1. cubic CrF6Rb3 (Fm-3m): r2SCAN net moment 0.30 μB/atom
2. Y3AlN4 (R-3m): LDA (remark: doubtful: it includes the strain energy of another functional's geometry) energy of formation -2.06 eV/atom
3. cubic O6Pb2SnTi (Fm-3m): PET-MAD-S 1.6 (machine-learned potential) volume 12.9 Å³/atom
4. tetragonal GeO4Zr (P-42_1m): SevenNet-l3i5 (machine-learned potential) lowest optical phonon at the zone centre (negative if imaginary) 111.8 cm⁻¹
5. orthorhombic GaIn3PSb3 (Pmm2): PBE bulk modulus 42 GPa
6. monoclinic ordered ZrSi0.75Ge0.25 (P2/m): PET-OMat-S (machine-learned potential) energy of formation -0.58 eV/atom
7. monoclinic C7Nb5Ta2 (C2/m), C2/m chemical order, 48% hetero-pairs: PET-OMat-S (machine-learned potential) energy relative to the C2/m order with 33% unlike pairs -1.027 meV/atom
8. InGaAlP3 (P3m1), +1% biaxial strain in the (0001) plane: HSEsol calculated smallest direct gap 1.827 eV